First-principles data

transition-state theory on HSE06-D3(BJ)//r2SCAN+rVV10 run on amorphous HfO2 with 6.7 OH per nm², tetrakis(tert-butoxo)hafnium adsorbed on a full inhibitor layer of acetylacetone (enol) (bound by Hacac + OH* → C5H7O2* + H2O; 3.3 per nm²), 1.19 nm² cell (remark: not checked against measurements; crowded by its periodic images; one patch of a glass that a learned potential made; with estimated vibrations) finished: activation energy for molecular desorption from the Arrhenius equation at 250 °C = 0.96 eV, common logarithm of k_des in s⁻¹ for the molecularly adsorbed species leaving intact at 150 °C = 9.3, common logarithm of k_des in s⁻¹ for the molecularly adsorbed species leaving intact at 250 °C = 11.6, common logarithm of k_des in s⁻¹ for the molecularly adsorbed species leaving intact at 350 °C = 13.0
hybrid DFT (HSE06) run on O-deficient site (V_O) with 2 F added, close to the a-HfO2/a-SiO2 interface, within non-crystalline HfO2, 0.3 Å from interface no. 1 (remark: one site in one model) finished: total spin magnetic moment (q = 0) = 0.00 μ_B
HSE06 on r2SCAN geometries run on amorphous In-Ga-Zn-O (In:Ga:Zn = 1:2:1), O atom (bonded to 1 In and 2 Ga; 3.94 Å from the defect) at an O vacancy holding two H (charge +2; as one H on metal and a hydroxyl; the missing O was bonded to 1 Ga and 3 Zn; nearest metals Zn at 1.8 Å, Zn at 1.9 Å, Zn at 2.1 Å, Ga at 2.4 Å and In at 3.4 Å) (remark: such values missed their lab check; a learned potential made the glass) finished: C_Q(¹⁷O) = 6.63 MHz
harmonic transition-state theory on rev-vdW-DF2 run on conversion of adsorbed AlH(CH3)2Cl and adsorbed RuCl3 into adsorbed Ru(CH3)Cl3 and adsorbed AlH(CH3)Cl on Al-terminated RuAl(100) (remark: this method missed its lab check on barriers; the barrier may be too low, as DFT didn't follow the whole path) finished: base-10 logarithm of the per-site reverse rate constant in s⁻¹ at 300 °C and unit coverages = 6.3
LAK on r2SCAN geometries run on a-InGaZnO4 model prepared by cooling at 3 K/ps, In atom (bonded to 6 O; 3.93 Å from the defect) at interstitial H (charge +1; as a hydroxyl; nearest metals Ga at 2.3 Å, Ga at 2.4 Å, In at 2.6 Å, Ga at 3.0 Å and Ga at 3.0 Å) (remark: such values missed their lab check, which had only other elements; a learned potential made the glass) finished: nuclear quadrupole interaction constant C_Q(¹¹⁵In) = -250 MHz
r2SCAN-D4//ωB97X-D3(BJ) run on gas-phase AlCl3⁺ production via e⁻ + AlCl3(PH3) → AlCl3⁺ + PH3 + 2e⁻ (remark: not checked against measurements) finished: thermodynamic threshold (T = 0 K) = 11.94 eV
rev-vdW-DF2 run on In on Mo's site in free-standing monolayer 2H-MoSe2 finished: thermodynamically stable charge state with the Fermi level at mid-gap = 0.00 e
PBEsol ΔSCF on r2SCAN+rVV10 geometries run on Ge(100)-(2×1) with the dangling bond of every dimer atom saturated by one H, Si atom (in C3H9Si; bonded to 3 C, and to Ge of the surface) of the adsorbed product of the step Ge-H* + SiMe3(NMe2) → Ge-SiMe3* + HNMe2, areal coverage of 0.78 per square nanometer (remark: not checked against measurements; the product may have lower forms) finished: Si 2p3/2 binding energy shift with respect to Si bound to one N and 3 C in gaseous (dimethylamino)trimethylsilane = -1.33 eV
HSE06-D3(BJ)//r2SCAN+rVV10 run on otherwise H-covered Si(110), reaction CH3* + H* → CH4(g) (recombinative desorption) at two top atoms that surface each other across a trough (Si-CH3 and Si-H), 1.25 nm² cell (remark: r2SCAN+rVV10 missed its lab check on barriers) finished: activation barrier from the start of the path = 2.97 eV, barrier for the back reaction of the adsorbed products = 1.05 eV
r2SCAN+rVV10 run on bare (110) face of molybdenum, reaction Hf(NMe2)4 → Hf(NMe2)3* + NMe2* (Hf(NMe2)4 = tetrakis(dimethylamido)hafnium) at a full inhibitor layer of butanethiol (bound by BuSH → C4H9S* + ½ H2; 5.9 per nm²), surface cell area 1.54 nm² (remark: not checked against measurements; a surface atom is drawn up, over an unknown barrier; from a constrained structure, not a true saddle) finished: TS energy relative to separated reactants = 6.86 eV, activation energy from the adsorbed state = 7.47 eV, change in transition-state energy on inhibition, inhibited minus uninhibited, most favourable site on each surface = 10.06 eV
CCSD(T)//ωB97X-D3(BJ) run on the gas-phase dissociative electron attachment e⁻ + WH2F3 → WH2F2 + F⁻ (remark: not checked against measurements; a ground state's spin is unsure) finished: thermodynamic threshold (T = 0 K) = 1.39 eV
DFT (r2SCAN) run on interstitial H near the interface of Si3N4 on Si(001), 1.3 Å into the amorphous Si3N4 from interface 2, bonded to 1 N at charge +1, bonded to 1 Si at charge -1 (remark: one site in one model; one charge is only metastable; its depth differs with its charge; the same calculation in HSE06 missed its lab check) finished: trap energy E_T − E_V for the +1/-1 transition, referenced to the Si valence band = 1.07 eV